Computed values

IrCp(CO)2/N2H4 thermal ALD process for Ir on Ir(111), doses: 10 Pa for 2 s then 100 Pa for 10 s, with 5 s purges by a mean-field microkinetic model on r2SCAN+rVV10//rev-vdW-DF2 (worse than guessing on published processes) (remark: this model missed its lab check; the precursor already loosens a ligand as it lands; the model has no sink for the precursor's carbon, so any that stays limits growth; no growth of Ir, with solid C favoured; that may be false, as this functional puts deposition too far uphill) → net Ir deposition per ALD cycle at 100 °C 0.00 atoms/nm², net Ir deposition per ALD cycle at 200 °C 0.0063 atoms/nm², net Ir deposition per ALD cycle at 300 °C 0.00 atoms/nm²